Calculated properties

According to PBEsol+D3(BJ), the (110) facet of Ba2ZnIn (#225) (14.5 Å film) (remark: doubtful: it includes the strain energy of another functional's geometry) has a surface energy per unit area of 0.7 J/m².

According to GAM, the (110) facet of TiTaNbRh (#216) (8.9 Å film) (remark: doubtful: it includes the strain energy of another functional's geometry) has a surface energy per unit area of 2.6 J/m².

According to DFT (LDA), the (010) facet of LaO2 (#38) (7.4 Å film) (remark: doubtful: it includes the strain energy of another functional's geometry) has a surface energy per unit area of 1.3 J/m².

According to DFT-r2SCAN, the (001) facet of Ta2NbMo8 (#12) (20.5 Å film) has a surface energy per unit area of 3.5 J/m².

At the DFT-HSE06 level, the (010) surface of YbBr2 (Pnnm) (6.8 Å film) shows a surface energy per unit area of 0.2 J/m².

At the DFT-HSE06 level, the (100) facet of Si7C (#121) (5.2 Å film) (remark: doubtful: it includes the strain energy of another functional's geometry) shows a surface energy per unit area of 1.7 J/m².

At the PET-OMat-S (machine-learned potential) level, the (100) surface of Sc4FeRh3 (I4/mmm) (6.7 Å film) shows a surface energy per unit area of 1.6 J/m².

At the PET-OMAD-S (machine-learned potential) level, the (11-20) facet of V4C2PS (#187) (4.6 Å film) shows a surface energy per unit area of 2.4 J/m².

According to HSE12, the (10-10) facet of Sc3RhGa3Si2 (#189) (5.7 Å film) (remark: doubtful: it includes the strain energy of another functional's geometry) has a surface energy per unit area of 1.5 J/m².

According to DFT-HSE06, the (110) surface of BeCdO2 (I-42d) (6.5 Å film) has a surface energy per unit area of 0.9 J/m².

According to r2SCAN+rVV10, the (100) facet of KNaCdSnS4 (#82) (13.9 Å film) has a surface energy per unit area of 0.4 J/m².

At the PET-OMAD-S+D3(BJ) (machine-learned potential) level, the (100) facet of RbCa2Cl5 (#71) (4.2 Å film) shows a surface energy per unit area of 0.3 J/m².

According to DFT-r2SCAN, the (100) facet of ScAlGe (#12) (4.1 Å film) has a surface energy per unit area of 1.1 J/m².

At the DFT (LDA) level, the (101) facet of Mg4AgGa5 (#123) (8.9 Å film) (remark: doubtful: it includes the strain energy of another functional's geometry) shows a surface energy per unit area of 0.9 J/m².

According to DFT-HSE06, the (010) facet of FeF2 (#60) (11.5 Å film) (remark: not the ground state; doubtful: it includes the strain energy of another functional's geometry) has a surface energy per unit area of 0.7 J/m².

At the SevenNet-l3i5 (machine-learned potential) level, the (100) surface of beta-TaNO (P21/c) (4.9 Å film) (remark: doubtful) shows a surface energy per unit area of 1.1 J/m².

According to DFT-HSE06, the (100) facet of ordered Mg0.5Hg0.5S (#33) (14.2 Å film) has a surface energy per unit area of 0.4 J/m².

According to DFT-r2SCAN, the (100) surface of Nb5Bi (Cmmm) (9.2 Å film) has a surface energy per unit area of 1.8 J/m².

At the r2SCAN+D4 level, the (010) facet of InGa3N3As (#8) (7.0 Å film) shows a surface energy per unit area of 0.7 J/m².

According to PET-MAD-S 1.6 (machine-learned potential), the (010) facet of YSc2Hf3N6 (#12) (4.8 Å film) has a surface energy per unit area of 3.3 J/m².

At the PET-OMat-S (machine-learned potential) level, the (110) facet of Co4Ni (#87) (11.6 Å film) shows a surface energy per unit area of 2.7 J/m².

At the r2SCAN+D3(BJ) level, the (010) surface of Ag4Al3 (Cm) (4.4 Å film) shows a surface energy per unit area of 1.3 J/m².

According to DFT-HSE06, the (100) facet of CoAuCu4Sn6 (#12) (6.2 Å film) (remark: doubtful: it includes the strain energy of another functional's geometry) has a surface energy per unit area of 1.0 J/m².

At the DFT-PBEsol level, the (110) facet of V3Al (#123) (4.3 Å film) shows a surface energy per unit area of 2.4 J/m².